Compound & Space group & Method & Calculated band gap [eV] \\
\hline
orthorhombic YSc₂As₃ & Immm & HSE06 & 0.00 \\
monoclinic Hg₃ZrS₂Cl₆ & P2₁/c & HSE06 & 3.92 \\
monoclinic Na₃ScCr₂S₆ & C2/m & HSE06 & 2.67 \\
cubic Ba₂AlUO₆ & Fm3̄m & HSE06 & 4.18 \\
monoclinic Ba₄Mg₃In₂ & C2/m & r2SCAN & 0.00 \\
rhombohedral TlCa₂TaO₆ & R3 & HSE06 & 3.97 \\
orthorhombic RbMgNpTe₃ & Cmcm & HSE06 & 1.71 \\
Ca2Ir2In & C2/c & r2SCAN & 0.00 \\
LaSnSe & I4/mmm & HSE06 & 0.00 \\
hexagonal Zr₃RhIr₂Al₃ & P6̄2m & r2SCAN & 0.00 \\
Mn3(PO4)2 & P-1 & HSE06 & 4.61 \\
orthorhombic CsGdSiS₄ & P2₁2₁2₁ & HSE06 & 3.89 \\
rhombohedral K₃Ce₃InS₈ & R3̄m & HSE06 & 1.29 \\
monoclinic Zn₇Sb₂O₁₂ & C2/c & r2SCAN & 1.36 \\
rhombohedral Cs₄Ce₃YS₈ & R3̄m & HSE06 & 2.81 \\
BaAu4SnSb2 & P4/mmm & r²SCAN+rVV10 & 0.00 \\